First-principles data

compound  symmetry  case  method  remark  result
TaNbW2Se8  P3m1  Mo substituting for W (site 2 of 2), 1 in 8  HSE06  doubtful: it includes the strain energy of another functional's geometry  substitution energy -0.4 eV
Hf5Sn3  #193  Nb_{Hf} center (8-fold site), substitution level 1/20  r²SCAN+D3(BJ)-ATM+SOC  -  density of states within about 0.4 eV of the Fermi level 0.570 states/eV per atom
Ca2PbBr6 (10-11)  #162  d_slab = 9.0 Å  PBEsol+D3(BJ)  -  calculated smallest direct gap 3.450 eV
CdHgZn8S2Te8  #8  -  PBEsol  -  energy of formation -0.4 eV/atom